Simulation summary

DFT-PBE gives an atomically thin sheet of Ti2PtS3Se3 an ionization energy of 5.38 eV.
optB88-vdW predicts that W2SSe3 (space group P3m1) has a volume of 20.5 Å³ per atom.
MEAM (force field) gives orthorhombic Ni-Cu compound NiCu (space group Fdd2, #43) an energy relative to the P-6m2 order of 1.667 meV/atom.
DFT-PBE gives HfTaN2 (space group P-6m2) (+1.5% uniaxial strain along [0001]) a volume of 11.1 Å³ per atom.